Computed values

Crystal & Space group & Functional & Remark & Net moment [μB per atom] \\
\hline
InIr2Er2 & P4/mbm, no. 127 & DFT-r2SCAN & 4f moments left out & 0.0 \\
Ga2Mg4N & I41/amd, no. 141 & DFT-r2SCAN & - & 0.0 \\
Nb15TaMg32O72 & P3, no. 143 & DFT-r2SCAN & - & 0.0 \\
TcTa15Ag16O48 & P1, no. 1 & DFT-r2SCAN & - & 0.0 \\